r²SCAN gives the recoil ejection of AlBr from the surface of clean Al(110) surface after addition of 6.7 Br/nm² (AlBr kicked as a unit along the outward surface normal, shared ligands included, bound by 7 Al-Al, 1 Al-Br and 1 Br-Al bonds, Al 2.24 Å below the topmost atom, 0.90 nm² supercell, T = 0 K) a mean Bader charge of the Al bonded to it (before the kick) of 0.14 e and a mean Bader charge of the Br bonded to it (before the kick) of -0.79 e.